Ca$_4$SbAsSe [P3m1] was studied in SevenNet-0 (machine-learned potential) (remark: doubtful: the cell and its end members may not have kept one structure), where its formation energy referenced to the P$\bar{6}$m2 phases of Ca$_4$Sb$_2$Se and Ca$_4$As$_2$Se equals 5.006 meV/atom.